Compound; Case; Functional; Remark; E_seg, 9th → 3rd layer, between dimer rows (negative if favorable) [eV]; Fourth-layer segregation energy between the dimer rows, referenced to the ninth layer, negative if favourable [eV]; Segregation energy from the ninth to the sixth atomic layer, negative if favourable [eV]
clean Si(001)-2×1 at an in-plane strain of +3.0%; neutral Te atom on Si's site, 2.51 nm² cell; RPBE//r2SCAN+rVV10; "r2SCAN+rVV10 missed its lab check; its electronic state is in doubt"; -0.79; -0.68; -0.39